Computed values

When Ba3BiRuIrO9 (space group Cc, #9) is calculated with r2SCAN meta-GGA, the electron effective mass along b is 13 m₀ and the effective mass of electrons along the crystallographic a axis is 17 m₀. We ran r²SCAN+rVV10 on BaYCuTeS2 (space group Cmcm, #63) and found that its effective mass of electrons along the crystallographic a axis is 0.35 m₀, its conduction-band effective mass along c is 0.96 m₀ and its electron effective mass along b is 1.9 m₀.